Simulation summary

AuPtNb2 (I4/mmm, #139) | r2SCAN | states at Fermi level with spin-orbit coupling 0.60 per eV per atom
Pu2Rb2F7 (Cmmm, #65) | r2SCAN | states at Fermi level with spin-orbit coupling 0.67 per eV per atom
Ho2Te5 (Cmcm) | r2SCAN+rVV10 | states at Fermi level with spin-orbit coupling 0.16 per eV per atom
Hf2Zr4In3N3 (C2/c) | r2SCAN | states at Fermi level with spin-orbit coupling 0.38 per eV per atom
Au2PtCa3 (Cmmm, #65) | r2SCAN | states at Fermi level with spin-orbit coupling 0.53 per eV per atom
CuLaSb (P63/mmc, #194) | r2SCAN | states at Fermi level with spin-orbit coupling 0.10 per eV per atom
BiFe2Zr5 (I4/mcm, #140) | r2SCAN | states at Fermi level with spin-orbit coupling 0.77 per eV per atom
V2NiTe4 (C2/m, #12) | r2SCAN | states at Fermi level with spin-orbit coupling 0.32 per eV per atom
YbGa4Ge2 (I4cm) | r2SCAN | states at Fermi level with spin-orbit coupling 0.46 per eV per atom
Co8HfY3 (R3m, #160) | r2SCAN | states at Fermi level with spin-orbit coupling 0.70 per eV per atom | cohesive energy with spin-orbit coupling 4.72 eV/atom
Ti4IrS8 (C2/m) | r2SCAN | states at Fermi level with spin-orbit coupling 0.48 per eV per atom | cohesive energy with spin-orbit coupling 5.11 eV/atom
SnRh5Si (P4/mmm, #123) | r2SCAN | states at Fermi level with spin-orbit coupling 0.74 per eV per atom